{"compound": "Mo(CO)6 adsorbed on bare Si(100), with buckled dimers (p(2×2))", "system": "coverage 0.85 per nm², intact", "method": "r2SCAN+rVV10", "remark": "at best metastable, as a reacted form is lower in r2SCAN+rVV10", "net Bader charge on the adsorbate [e]": -1.57, "vacuum level shift on adsorption [eV]": -0.18}
{"compound": "formation of H⁺ and TaF4 by cleavage of the rearranged molecular ion TaHF4⁺ in the gas phase", "method": "ωB97M-V//ωB97X-D3(BJ)", "remark": "not checked against measurements", "dissociation energy at 0 K [eV]": 6.23}